DFT results

Q: What does r²SCAN give for RuPd3Ge2Si2 (P4mm) (+0.75% biaxial strain in the (001) plane)?
A: The volume is 15 Å³/atom.